Simulation summary

- Pt7Ni2 (P-31m), +1.6% biaxial strain in the (11-20) plane: PBEsol+DMFT largest long-lived d-shell local moment in the paramagnetic state 0.589 Bohr magnetons, largest instantaneous d-shell magnetic moment 1.067 Bohr magnetons, quasiparticle mass enhancement 1.570
- Ag2InGaSe2Te2 (C2, no. 5), biaxially strained by +2% in the (001) plane: DFT (PBEsol) average volume per atom 29.1 Å^3/atom
- Y4Sc (I4/m, no. 87), in the La4Sc lattice: hybrid DFT (HSE06) electronic density of states near the Fermi level (within about 0.2 eV) 1.604 states/eV per atom
- Mg4Zn3O7 (I4/mmm, no. 139): DFT (PBEsol) single-crystal elastic constant C13 120.6 GPa, single-crystal elastic constant C33 276.6 GPa, single-crystal elastic constant C44 112.1 GPa, VRH Poisson's ratio 0.260, v_L (polycrystal) 7.746 km s⁻¹, polycrystalline transverse sound velocity 4.409 km s⁻¹
- La2RhCuC (P4/mmm, no. 123): DFT (r2SCAN) electronic density of states near the Fermi level (within about 0.2 eV) 0.406 states/eV per atom, orientationally averaged unscreened plasma frequency 3.890 eV, ħω_p,ab 3.691 eV, c-axis unscreened plasma energy 4.260 eV, product of resistivity and electron mean free path, averaged over directions 19.35 10⁻¹⁶ Ω m², resistivity–mean free path product in the basal plane 20.84 10⁻¹⁶ Ω m²
- AuCuZn4 (C2/m, no. 12): PET-OMat-S (machine-learned potential) average volume per atom 14.7 Å^3/atom
- CdHg2ZnTeS3 (Amm2, no. 38), shear strain of +6.75% between the [010] and [001] directions: Stillinger-Weber (force field) (remark: without LO-TO splitting) ω_max(Γ) 404 cm^-1
- Ni2Si (P-62m, no. 189): MS2 (remark: doubtful: it includes the strain energy of another functional's geometry) formation enthalpy -0.46 eV per atom [expt.: Ni2Si (orthorhombic, Pnma): formation enthalpy = -34.1 kcal/mol (298 K)]
- SrLaAg2Sb2 (P-3m1, no. 164): DFT (r2SCAN) electronic density of states near the Fermi level (within about 0.2 eV) 0.356 states/eV per atom, orientationally averaged unscreened plasma frequency 2.626 eV, ħω_p,ab 3.072 eV, product of resistivity and electron mean free path, averaged over directions 32.54 10⁻¹⁶ Ω m², resistivity–mean free path product in the basal plane 24.47 10⁻¹⁶ Ω m²
- InPdF3 (Pm-3m, no. 221): DFT (r2SCAN) largest normal-mode wavenumber at the simulation cell's Brillouin-zone center 451.0 cm^-1
- Ta2Nb2GeSi (P4mm, no. 99): DFT (r2SCAN) lowest zone-center optical phonon frequency (negative if imaginary) 75.29 cm^-1
- TiPtSi (P63mc): DFT (r2SCAN) formation enthalpy -1.00 eV per atom